First-principles data

Formula & Space group & Functional & Mean interband ε2 from 800 to 2500 nm \\
\hline
tetragonal GaPd$_{3}$La$_{2}$As$_{4}$ & P-4m2 & DFT-r2SCAN & 32 \\
Pd4PtCu3 & Pmma & DFT-r2SCAN & 63 \\
CuAg2Au & P4/nmm & DFT-r2SCAN & 21 \\
tetragonal SnGaAu$_{5}$ & P4/mmm & DFT-r2SCAN & 51 \\
La2Ni3Ge5 & Ibam & DFT-r2SCAN & 36 \\
tetragonal NiMoTi$_{2}$ & P4/mmm & DFT-r2SCAN & 44 \\
La3CoGa10 & Pmmm & DFT-r2SCAN & 31 \\
SrLa4Y3Se8 & R-3m & r²SCAN+rVV10 & 4.5 \\
Ti5InSb2 & I4/mcm & DFT-r2SCAN & 36 \\
tetragonal SnPdSrSi$_{2}$ & I4mm & DFT-r2SCAN & 26 \\
orthorhombic Co$_{2}$MoTa$_{3}$ & Fmm2 & DFT-r2SCAN & 53 \\
Ti$_{5}$Si$_{2}$C$_{3}$ MAX phase & - & DFT-r2SCAN & 23 \\
tetragonal Sn$_{2}$IrNiLa & P4/nmm & DFT-r2SCAN & 26 \\
orthorhombic Ga$_{2}$AuPd$_{8}$ & Immm & DFT-r2SCAN & 49 \\
monoclinic Au$_{2}$Sr$_{3}$Ge$_{4}$ & C2/m & DFT-r2SCAN & 23 \\
orthorhombic Rh$_{5}$Ti$_{2}$Si & Pbam & DFT-r2SCAN & 33 \\
tetragonal Pt$_{3}$RuSc$_{2}$Si$_{4}$ & P-4m2 & DFT-r2SCAN & 28 \\
orthorhombic PdSr$_{3}$As$_{4}$ & Immm & r²SCAN+rVV10 & 6.4 \\
hexagonal GaTaTiC & P-6m2 & DFT-r2SCAN & 32 \\
rhombohedral Ga$_{8}$ZnPt$_{6}$ & R-3 & DFT-r2SCAN & 18 \\
LaNiRh2B & P4/mmm & DFT-r2SCAN & 18 \\
δ-Ni$_{3}$Nb & - & DFT-r2SCAN & 35 \\
tetragonal Al$_{3}$V$_{4}$ & I4/mmm & DFT-r2SCAN & 33 \\
antiperovskite Pr3InN & Pm-3m & r²SCAN+rVV10 & 11 \\
orthorhombic GaAu$_{8}$Mg$_{2}$ & Immm & DFT-r2SCAN & 44 \\
hexagonal AuCu$_{3}$ & P6$_{3}$/mmc & DFT-r2SCAN & 17 \\
orthorhombic PdIrLa$_{2}$Si$_{4}$ & Amm2 & DFT-r2SCAN & 25 \\
orthorhombic Sc$_{3}$GeN & Cmcm & DFT-r2SCAN & 14 \\
hexagonal Ti$_{5}$GeSb$_{3}$ & P6$_{3}$/mcm & DFT-r2SCAN & 43 \\
tetragonal Ru$_{5}$Zr$_{2}$SiB$_{2}$ & P4/mbm & DFT-r2SCAN & 20 \\
orthorhombic Pd$_{4}$SiP & Pnma & DFT-r2SCAN & 36 \\
tetragonal Pt$_{2}$IrRh & I-4m2 & DFT-r2SCAN & 109 \\